Computed values

GeBiSbS4 (space group I-4m2) | vdW-DF-C09 | computed band gap 0.00 eV
CoCu (space group #12) | PET-OMat-S (machine-learned potential) | bulk modulus 165 GPa
RbBe3FeF9 (space group #1) | PBE+U | lattice constant a 6.814 Å | lattice constant b 6.826 Å | lattice constant c 9.914 Å
PdPt2 (space group #164), with the lattice vectors of PdNi2 | PW91 | computed band gap 0.00 eV
rutile-type NiF2, +1.6% isotropic strain within the (001) plane | PBE+U | electron effective mass 0.49 m_e
ScBiMn2O6 (space group #146), +2.4% [0001] uniaxial strain | LDA | largest spin moment on one atom 4.254 μB
Ir4CoAl3 (space group P3m1) | PBE | computed band gap 0.00 eV
CsO (space group Immm) | PBEsol | computed band gap 1.71 eV